Computed values

1. C14H14N4O4 (space group P-1, #2), (100) in-plane biaxial strain of +4.5%: rVV10 (remark: doubtful) average electron effective mass 6.97 mₑ